According to DFT-r2SCAN, hexagonal Zn<sub>3</sub>MoO<sub>5</sub> (zinc molybdenum oxide) (P6<sub>3</sub>/mmc, No. 194) has a formation energy of -1.5 eV per atom.
At the r2SCAN+rVV10 level, Ba2MoN2 (R-3) shows a formation energy of -0.8 eV per atom.
According to DFT-r2SCAN, LaAlZrO5 (P4/nmm) has a formation energy of -3.5 eV per atom.
According to DFT-r2SCAN, triclinic Ti<sub>3</sub>Mo<sub>18</sub>Re<sub>6</sub>Se<sub>32</sub> (titanium molybdenum rhenium selenide) (P1, No. 1) has a formation energy of -0.7 eV per atom.
At the DFT-r2SCAN level, cubic Ba<sub>3</sub>SrTi<sub>2</sub>Tc<sub>2</sub>O<sub>12</sub> (Pn-3m, No. 224) shows a formation energy of -2.9 eV per atom.
According to r2SCAN+rVV10, monoclinic Ge<sub>2</sub>WSe<sub>7</sub> (P2, No. 3) has a formation energy of -0.3 eV per atom.
At the r2SCAN+rVV10 level, monoclinic Cu<sub>2</sub>VS<sub>2</sub> (copper vanadium sulfide) (P2/m, No. 10) shows a formation energy of -0.4 eV per atom.
At the DFT-r2SCAN level, Ga5Ge3 (Pm) shows a formation energy of 0.0 eV per atom.
At the DFT-r2SCAN level, BeNiCr2O5 (Pbam) shows a formation energy of -2.2 eV per atom.
According to DFT-r2SCAN, tetragonal Mo<sub>2</sub>PdCu intermetallic (P4mm, No. 99) has a formation energy of 0.0 eV per atom.
At the DFT-r2SCAN level, tetragonal Mn<sub>2</sub>RhSi (manganese rhodium silicide) (I-4m2, No. 119) shows a formation energy of -0.5 eV per atom.
According to DFT-r2SCAN, trigonal Co<sub>3</sub>WN<sub>5</sub> (cobalt tungsten nitride) (P3m1, No. 156) has a formation energy of 0.0 eV per atom.
According to r2SCAN+rVV10, monoclinic Au<sub>2</sub>CSe (Pc, No. 7) has a formation energy of 0.0 eV per atom.
At the r2SCAN+rVV10 level, GeV4S8 (F-43m) shows a formation energy of -1.1 eV per atom.
According to DFT-r2SCAN, PaHfW (P3m1) has a formation energy of 0.2 eV per atom.
According to r2SCAN+rVV10, monoclinic PdGaF<sub>7</sub> (palladium gallium fluoride) (C2, No. 5) has a formation energy of -2.1 eV per atom.
According to r2SCAN+U, monoclinic NbV<sub>2</sub>O<sub>6</sub> (niobium vanadium oxide) (Pc, No. 7) has a formation energy of -2.7 eV per atom.
According to r2SCAN+rVV10, α-GeSe has a formation energy of -0.2 eV per atom. Measurements on it find a formation enthalpy of -50.3 kJ/mol, or -0.26066 eV/atom (298.15 K).
According to r2SCAN+rVV10, orthorhombic ZrWS<sub>5</sub> (zirconium tungsten sulfide) (Cmcm, No. 63) has a formation energy of -0.9 eV per atom.
According to DFT-r2SCAN, monoclinic PbZr<sub>3</sub>O<sub>2</sub> (lead zirconium oxide) (C2/m, No. 12) has a formation energy of -2.0 eV per atom.
At the DFT-r2SCAN level, Fe9Sn (C2/m) shows a formation energy of 0.0 eV per atom.
According to DFT-r2SCAN, tetragonal Y<sub>2</sub>NiRh<sub>3</sub>Ge<sub>4</sub> (yttrium nickel rhodium germanide) (P-4m2, No. 115) has a formation energy of -0.9 eV per atom.
At the DFT-r2SCAN level, rhombohedral Ca<sub>2</sub>Mg<sub>3</sub>CdNiS<sub>7</sub> (R3m, No. 160) shows a formation energy of -1.5 eV per atom.
According to DFT-r2SCAN, Ca3Ag4Si3 (Cmc21) has a formation energy of -0.4 eV per atom.
At the DFT-r2SCAN level, YZrNi2Si2 (P-6m2) shows a formation energy of -0.9 eV per atom.
At the r2SCAN0 level, triclinic NaLiTi<sub>2</sub>H<sub>2</sub>F<sub>12</sub> (P1, No. 1) shows a formation energy of -3.2 eV per atom.
At the DFT-r2SCAN level, cubic HfVF<sub>6</sub> (hafnium vanadium fluoride) (Fm-3m, No. 225) shows a formation energy of -3.7 eV per atom.
According to DFT-r2SCAN, Ge3WN6 (P3m1) has a formation energy of -0.3 eV per atom.
At the r2SCAN+U level, monoclinic LaNiInRuO<sub>6</sub> (P2<sub>1</sub>, No. 4) shows a formation energy of -2.0 eV per atom.
At the DFT-r2SCAN level, triclinic LaMnFeCrN<sub>4</sub> (P1, No. 1) (NSP calculation) shows a formation energy of -0.4 eV per atom.
At the DFT-r2SCAN level, CaSn3 (Pm-3m) shows a formation energy of -0.4 eV per atom. When it is measured, the formation enthalpy is -43 kcal/mol (298 K).
According to r2SCAN+U, monoclinic Mn<sub>2</sub>IrO<sub>6</sub> (manganese iridium oxide) (C2/m, No. 12) has a formation energy of -1.5 eV per atom.